Simulation summary

crystal	space group	case	theory	remark	result
Ni4Bi3Sb	#187	+3% strain along [1-100], no Poisson relaxation	PET-MAD-S 1.6 (machine-learned potential)	-	energy relative to the unstrained cell 7.783 meV/atom; uniaxial stress, positive in tension 4.339 GPa
SnO2	#186	(0001) plane strained biaxially by +3%	DFT (LDA)	-	energy relative to the unstrained cell 23.80 meV/atom; mean in-plane stress, positive in tension 9.911 GPa
MnCo3PbGa3	R3	+2% biaxial strain in the (0001) plane	PET-OMat-S (machine-learned potential)	doubtful: it relaxed to a cell whose proportions differ from the given one's by over 8%	energy relative to the unstrained cell 4.582 meV/atom; mean in-plane stress, positive in tension 2.468 GPa
InN	-	(0001) plane strained biaxially by +3%	PBE+D3	-	energy relative to the unstrained cell 18.66 meV/atom; mean in-plane stress, positive in tension 5.957 GPa